Computed values

PBEsol+DMFT run on TiZr₂S₃H₃Br₃ (Cm, monoclinic) finished: largest long-lived d-shell local moment in the paramagnetic state = 0.059 μB, largest instantaneous d-shell magnetic moment = 1.488 μB